Simulation summary

DFT-r2SCAN predicts that Mg3S2Se (100) (space group Immm) (9.3 Å thin film) has a calculated band gap of 1.80 eV.